Relaxed structures from a DFT study of the etch step (*O)2SiF2 + HF(g) + NH3(g) → (*O)SiF3 + *OH + NH3(g) (HF breaking the Si-O back bond, with NH3 as the proton's relay; once the site has reacted with 1 HF) on amorphous SiO2 with 4.1 F per nm²

They can include metastable forms, forms that only their symmetry keeps from distorting, and reference structures, such as a clean host or a free molecule. Many lattices were held, and may come from another functional. Learned potentials proposed many of the starting structures, and made any amorphous part.

A slab (8 F, 8 H, 54 O and 29 Si atoms), relaxed in r2SCAN+rVV10 with the first 34 atoms held:
99
Lattice="12.0481 0 0 -0.1842 12.0409 0 0 0 27.5" pbc="T T F"
H 6.495 8.504 6
H 1.397 2.37 6.221
H 5.891 4.253 6.189
H 11.44 11.547 6.235
O 0.269 11.591 6.618
O 0.771 2.226 6.933
O 8.161 3.645 7.092
H 10.633 4.226 7.212
Si 6.606 3.958 7.436
Si 6.571 8.685 7.449
Si 0.771 0.764 7.654
O 7.192 10.182 7.743
H 2.94 4.14 7.884
Si 9.444 3.98 8.027
O 5.941 2.668 8.148
O 7.549 7.546 8.092
O 5.076 8.57 8.086
O 2.237 0.405 8.21
O 6.488 5.182 8.481
O 9.145 0.083 8.704
O 11.695 0.874 8.784
O 9.067 5.368 8.81
O 3.884 10.753 8.875
O 9.703 2.679 8.951
Si 7.654 6.183 8.968
Si 7.948 10.878 9
Si 3.326 0.06 9.347
Si 10.2 1.178 9.301
Si 4.285 9.267 9.312
O 8.806 9.659 9.647
O 2.968 8.441 9.835
O 6.863 11.426 10.101
O 5.329 9.28 10.562
O 2.308 11.819 10.685
Si 2.94 4.274 9.352
O 2.98 5.871 9.499
Si 5.336 2.518 9.637
O 4.484 1.145 9.657
O 4.304 3.696 10.008
O 1.698 3.595 10.177
O 7.348 6.484 10.524
O 6.591 2.673 10.645
Si 2.873 7.026 10.597
O 10.258 1.042 10.905
Si 9.276 9.532 11.198
O 1.461 6.795 11.36
O 10.831 9.887 11.375
O 4.17 7.049 11.58
Si 1.266 3.259 11.72
Si 7.157 11.547 11.709
O 11.702 3.083 11.788
O 9.008 8.055 11.775
O 9.037 3.154 11.876
Si 4.997 8.415 11.931
Si 10.365 2.206 12.035
Si 7.524 2.56 11.959
Si 7.695 7.129 11.957
Si 2.044 0.283 12.143
O 8.404 10.588 12.054
O 7.743 0.986 12.174
O 2.013 1.905 12.223
O 0.347 11.802 12.308
O 6.438 7.989 12.528
O 1.686 4.524 12.667
Si 11.654 10.416 12.656
O 5.972 11.163 12.747
Si 1.236 6.08 12.8
O 4.036 9.256 12.915
O 8.047 5.976 13.024
O 0.639 9.238 13.044
O 6.781 3.263 13.205
O 2.77 11.604 13.266
O 11.748 6.133 13.358
O 10.395 1.486 13.477
F 4.491 2.095 13.617
F 4.623 4.624 13.566
O 2.034 7.057 13.844
O 10.67 10.839 13.881
Si 5.393 3.325 13.995
Si 3.438 10.315 13.988
Si 1.304 8.453 14.307
Si 6.07 11.29 14.382
Si 10.625 0.28 14.514
Si 8.55 5.745 14.525
F 9.098 4.277 14.671
O 6.658 0.706 14.921
Si 11.333 6.6 14.87
O 9.732 6.767 14.935
O 2.377 9.491 14.918
F 7.159 10.242 14.881
O 4.626 10.852 14.936
H 7.598 0.826 15.149
O 0.067 7.974 15.259
F 11.911 0.644 15.351
O 9.322 0.204 15.482
F 5.617 3.395 15.537
F 7.348 5.921 15.514
H 8.893 11.356 15.767
F 11.767 5.48 15.888

A slab (8 F, 8 H, 54 O and 29 Si atoms), relaxed in r2SCAN+rVV10 with the first 34 atoms held:
99
Lattice="12.0481 0 0 -0.1842 12.0409 0 0 0 27.5" pbc="T T F"
H 6.495 8.504 6
H 1.397 2.37 6.221
H 5.891 4.253 6.189
H 11.44 11.547 6.235
O 0.269 11.591 6.618
O 0.771 2.226 6.933
O 8.161 3.645 7.092
H 10.633 4.226 7.212
Si 6.606 3.958 7.436
Si 6.571 8.685 7.449
Si 0.771 0.764 7.654
O 7.192 10.182 7.743
H 2.94 4.14 7.884
Si 9.444 3.98 8.027
O 5.941 2.668 8.148
O 7.549 7.546 8.092
O 5.076 8.57 8.086
O 2.237 0.405 8.21
O 6.488 5.182 8.481
O 9.145 0.083 8.704
O 11.695 0.874 8.784
O 9.067 5.368 8.81
O 3.884 10.753 8.875
O 9.703 2.679 8.951
Si 7.654 6.183 8.968
Si 7.948 10.878 9
Si 3.326 0.06 9.347
Si 10.2 1.178 9.301
Si 4.285 9.267 9.312
O 8.806 9.659 9.647
O 2.968 8.441 9.835
O 6.863 11.426 10.101
O 5.329 9.28 10.562
O 2.308 11.819 10.685
Si 2.941 4.272 9.35
O 2.963 5.87 9.497
Si 5.337 2.523 9.636
O 4.482 1.15 9.662
O 4.317 3.713 9.997
O 1.713 3.577 10.179
O 7.361 6.456 10.538
O 6.6 2.687 10.635
Si 2.856 7.025 10.592
O 10.249 1.031 10.903
Si 9.28 9.535 11.198
O 1.44 6.805 11.349
O 10.83 9.886 11.392
O 4.157 7.037 11.578
Si 1.271 3.25 11.721
Si 7.159 11.542 11.709
O 11.709 3.068 11.772
O 9.002 8.057 11.768
Si 7.541 2.559 11.939
O 9.053 3.142 11.882
Si 4.983 8.409 11.921
Si 10.381 2.184 12.044
Si 7.69 7.136 11.963
Si 2.043 0.272 12.149
O 8.407 10.593 12.051
O 7.71 0.987 12.18
O 2.008 1.894 12.235
O 0.359 11.777 12.313
O 6.424 7.996 12.509
O 1.669 4.534 12.656
Si 11.628 10.42 12.692
Si 1.21 6.088 12.789
O 5.984 11.139 12.756
O 4.019 9.252 12.9
F 4.216 3.275 13.074
O 8.022 6.046 13.108
O 0.595 9.226 13.089
O 6.8 3.268 13.187
O 2.799 11.618 13.275
O 11.728 6.145 13.354
O 10.412 1.479 13.481
O 2.031 7.055 13.824
O 10.646 10.874 13.895
Si 5.461 3.612 13.958
Si 3.432 10.302 13.988
Si 1.294 8.436 14.327
F 5.394 5.114 14.381
Si 6.127 11.082 14.388
Si 10.708 0.317 14.579
Si 8.312 6.15 14.689
F 7.132 9.934 14.76
Si 11.33 6.573 14.884
O 2.373 9.482 14.917
O 4.643 10.798 14.94
O 9.749 6.797 14.988
O 6.947 0.371 15.055
F 0.077 0.638 15.203
H 6.378 1.107 15.311
F 5.368 2.726 15.262
F 8.238 4.694 15.283
O 0.099 7.918 15.306
F 7.238 7.026 15.415
H 8.688 0.377 15.569
O 9.64 0.333 15.761
F 11.743 5.403 15.852

A slab (8 F, 8 H, 54 O and 29 Si atoms), relaxed in r2SCAN+rVV10 with the first 34 atoms held:
99
Lattice="12.0481 0 0 -0.1842 12.0409 0 0 0 27.5" pbc="T T F"
H 6.495 8.504 6
H 1.397 2.37 6.221
H 5.891 4.253 6.189
H 11.44 11.547 6.235
O 0.269 11.591 6.618
O 0.771 2.226 6.933
O 8.161 3.645 7.092
H 10.633 4.226 7.212
Si 6.606 3.958 7.436
Si 6.571 8.685 7.449
Si 0.771 0.764 7.654
O 7.192 10.182 7.743
H 2.94 4.14 7.884
Si 9.444 3.98 8.027
O 5.941 2.668 8.148
O 7.549 7.546 8.092
O 5.076 8.57 8.086
O 2.237 0.405 8.21
O 6.488 5.182 8.481
O 9.145 0.083 8.704
O 11.695 0.874 8.784
O 9.067 5.368 8.81
O 3.884 10.753 8.875
O 9.703 2.679 8.951
Si 7.654 6.183 8.968
Si 7.948 10.878 9
Si 3.326 0.06 9.347
Si 10.2 1.178 9.301
Si 4.285 9.267 9.312
O 8.806 9.659 9.647
O 2.968 8.441 9.835
O 6.863 11.426 10.101
O 5.329 9.28 10.562
O 2.308 11.819 10.685
Si 2.936 4.273 9.351
O 2.968 5.87 9.499
Si 5.334 2.521 9.636
O 4.484 1.147 9.658
O 4.304 3.702 10.01
O 1.7 3.585 10.174
O 7.348 6.483 10.524
O 6.592 2.691 10.638
Si 2.861 7.025 10.594
O 10.252 1.034 10.903
Si 9.277 9.539 11.2
O 1.449 6.798 11.359
O 10.83 9.888 11.386
O 4.16 7.041 11.578
Si 1.266 3.254 11.717
Si 7.159 11.55 11.708
O 11.705 3.08 11.779
O 8.999 8.064 11.779
Si 7.538 2.571 11.939
O 9.049 3.143 11.855
Si 4.992 8.407 11.925
Si 10.376 2.191 12.041
Si 7.696 7.128 11.958
O 8.412 10.606 12.049
Si 2.039 0.278 12.145
O 7.696 0.997 12.188
O 2.009 1.901 12.227
O 0.348 11.794 12.299
O 6.427 7.972 12.525
O 1.697 4.525 12.657
Si 11.631 10.43 12.68
Si 1.228 6.077 12.798
O 5.989 11.135 12.756
O 4.035 9.25 12.914
O 8.056 5.971 13.014
O 0.611 9.241 13.067
O 6.805 3.317 13.183
F 4.523 2.127 13.319
O 2.775 11.603 13.271
O 11.744 6.118 13.363
O 10.403 1.476 13.473
O 2.025 7.059 13.838
Si 5.406 3.27 13.941
F 4.654 4.634 13.854
O 10.654 10.874 13.891
Si 3.421 10.301 13.987
Si 1.282 8.446 14.316
Si 6.105 11.093 14.386
F 9.232 4.217 14.53
Si 8.598 5.657 14.485
Si 10.7 0.317 14.57
F 7.096 9.937 14.779
Si 11.335 6.569 14.884
O 2.365 9.48 14.92
O 4.622 10.816 14.944
O 6.912 0.406 15.029
O 9.73 6.707 14.957
F 0.061 0.645 15.211
O 0.059 7.948 15.274
H 8.672 0.392 15.533
H 6.351 1.004 15.537
F 5.612 2.906 15.459
F 7.391 5.669 15.489
O 9.618 0.322 15.741
F 11.79 5.446 15.888

A slab (8 F, 8 H, 54 O and 29 Si atoms), relaxed in r2SCAN+rVV10 with the first 34 atoms held:
99
Lattice="12.0481 0 0 -0.1842 12.0409 0 0 0 27.5" pbc="T T F"
H 6.495 8.504 6
H 1.397 2.37 6.221
H 5.891 4.253 6.189
H 11.44 11.547 6.236
O 0.269 11.59 6.618
O 0.771 2.226 6.933
O 8.161 3.645 7.092
H 10.634 4.226 7.212
Si 6.606 3.958 7.436
Si 6.571 8.685 7.449
Si 0.771 0.764 7.654
O 7.192 10.182 7.744
H 2.94 4.14 7.884
Si 9.444 3.98 8.027
O 5.941 2.668 8.148
O 7.549 7.546 8.092
O 5.076 8.57 8.086
O 2.237 0.405 8.21
O 6.488 5.182 8.481
O 9.145 0.083 8.704
O 11.695 0.874 8.784
O 9.067 5.368 8.81
O 3.884 10.753 8.875
O 9.703 2.679 8.951
Si 7.654 6.183 8.968
Si 7.948 10.878 9
Si 3.326 0.06 9.346
Si 10.2 1.178 9.301
Si 4.285 9.267 9.312
O 8.806 9.659 9.647
O 2.968 8.441 9.835
O 6.863 11.426 10.101
O 5.329 9.28 10.562
O 2.308 11.819 10.685
Si 2.94 4.274 9.353
O 2.978 5.87 9.501
Si 5.336 2.518 9.638
O 4.485 1.145 9.657
O 4.305 3.696 10.01
O 1.699 3.593 10.177
O 7.349 6.484 10.524
O 6.593 2.672 10.642
Si 2.872 7.026 10.598
O 10.258 1.041 10.905
Si 9.276 9.532 11.198
O 1.46 6.798 11.362
O 10.831 9.887 11.376
O 4.169 7.049 11.581
Si 1.266 3.259 11.719
Si 7.158 11.547 11.708
O 11.703 3.082 11.787
O 9.008 8.054 11.775
O 9.038 3.153 11.875
Si 4.997 8.416 11.931
Si 10.366 2.204 12.035
Si 7.526 2.56 11.956
Si 7.695 7.128 11.958
Si 2.044 0.283 12.144
O 8.404 10.588 12.054
O 7.743 0.986 12.174
O 2.013 1.905 12.225
O 0.346 11.803 12.307
O 6.438 7.989 12.528
O 1.684 4.525 12.666
Si 11.654 10.417 12.657
O 5.973 11.164 12.747
Si 1.235 6.08 12.801
O 4.038 9.256 12.917
O 8.046 5.977 13.026
O 0.64 9.24 13.045
O 6.781 3.266 13.2
O 2.769 11.603 13.267
O 11.747 6.135 13.358
O 10.396 1.486 13.477
F 4.591 4.594 13.504
F 4.505 2.064 13.596
O 2.034 7.058 13.845
O 10.671 10.839 13.883
Si 5.378 3.317 13.967
Si 3.439 10.315 13.989
Si 1.305 8.453 14.308
Si 6.073 11.29 14.383
Si 10.632 0.282 14.516
Si 8.56 5.734 14.522
F 9.121 4.27 14.649
O 6.665 0.704 14.925
Si 11.336 6.6 14.872
O 9.734 6.763 14.939
O 2.378 9.491 14.919
F 7.159 10.24 14.881
O 4.627 10.855 14.936
H 7.607 0.82 15.148
F 11.926 0.644 15.344
O 0.066 7.977 15.259
O 9.334 0.214 15.491
F 5.577 3.415 15.509
F 7.363 5.886 15.521
H 8.916 11.373 15.804
F 11.774 5.482 15.89

A slab (8 F, 8 H, 54 O and 29 Si atoms), relaxed in r2SCAN+rVV10 with the first 34 atoms held:
99
Lattice="12.0481 0 0 -0.1842 12.0409 0 0 0 27.5" pbc="T T F"
H 6.495 8.504 6
H 1.397 2.37 6.221
H 5.891 4.253 6.189
H 11.44 11.547 6.235
O 0.269 11.591 6.618
O 0.771 2.226 6.933
O 8.161 3.645 7.092
H 10.633 4.226 7.212
Si 6.606 3.958 7.436
Si 6.571 8.685 7.449
Si 0.771 0.764 7.654
O 7.192 10.182 7.743
H 2.94 4.14 7.884
Si 9.444 3.98 8.027
O 5.941 2.668 8.148
O 7.549 7.546 8.092
O 5.076 8.57 8.086
O 2.237 0.405 8.21
O 6.488 5.182 8.481
O 9.145 0.083 8.704
O 11.695 0.874 8.784
O 9.067 5.368 8.81
O 3.884 10.753 8.875
O 9.703 2.679 8.951
Si 7.654 6.183 8.968
Si 7.948 10.878 9
Si 3.326 0.06 9.347
Si 10.2 1.178 9.301
Si 4.285 9.267 9.312
O 8.806 9.659 9.647
O 2.968 8.441 9.835
O 6.863 11.426 10.101
O 5.329 9.28 10.562
O 2.308 11.819 10.685
Si 2.941 4.273 9.352
O 2.977 5.87 9.5
Si 5.337 2.517 9.637
O 4.483 1.146 9.657
O 4.308 3.698 10.008
O 1.702 3.591 10.178
O 7.348 6.483 10.524
O 6.595 2.668 10.642
Si 2.872 7.025 10.596
O 10.255 1.043 10.905
Si 9.275 9.531 11.197
O 1.46 6.797 11.361
O 10.831 9.885 11.373
O 4.17 7.047 11.579
Si 1.266 3.257 11.719
Si 7.157 11.545 11.709
O 11.702 3.082 11.785
O 9.007 8.053 11.775
O 9.035 3.153 11.884
Si 4.997 8.414 11.93
Si 10.365 2.205 12.036
Si 7.523 2.558 11.96
Si 7.695 7.127 11.958
Si 2.044 0.281 12.144
O 8.404 10.587 12.054
O 7.743 0.984 12.177
O 2.012 1.904 12.227
O 0.347 11.799 12.307
O 6.437 7.988 12.528
O 1.682 4.524 12.666
Si 11.654 10.413 12.655
O 5.972 11.161 12.748
Si 1.233 6.079 12.8
O 4.034 9.252 12.915
O 8.046 5.975 13.025
O 0.636 9.234 13.046
O 6.768 3.261 13.199
O 2.768 11.6 13.268
O 11.744 6.134 13.355
O 10.401 1.486 13.477
F 4.505 2.044 13.624
F 4.576 4.571 13.555
O 2.032 7.054 13.844
O 10.668 10.836 13.878
Si 5.38 3.296 13.992
Si 3.437 10.311 13.989
Si 1.302 8.449 14.309
Si 6.072 11.282 14.384
Si 10.629 0.277 14.512
Si 8.531 5.76 14.536
F 9.045 4.283 14.711
O 6.664 0.695 14.928
Si 11.329 6.597 14.868
O 9.729 6.766 14.938
O 2.375 9.487 14.918
F 7.158 10.229 14.877
O 4.626 10.847 14.937
H 7.606 0.815 15.151
F 11.919 0.634 15.348
O 0.065 7.969 15.261
O 9.327 0.205 15.481
F 5.61 3.385 15.531
F 7.323 5.978 15.511
H 8.903 11.36 15.778
F 11.762 5.471 15.881
